DFT results

1. CsCuC2 (P4/mmm): MACE-MPA-0 (machine-learned potential) cell volume per atom 28.0 Å³ per atom
2. BaSrCa2Sb2O (I4mm), -1.2% biaxial strain in the (001) plane: HSE computed E_gap 1.19 eV